DFT results

1. tetragonal Mg1 O2 Zn1 in P$\bar{4}$m2, +0.75% biaxial strain in the (001) plane: r2SCAN calculated energy band gap 2.52 eV; vs measured: Mg0.5Zn0.5O (alloy): band gap 4.5 eV (film)
2. monoclinic O10 Ta3 V1 in Pm, +1% biaxial strain in the (001) plane: PBE0 calculated energy band gap 3.58 eV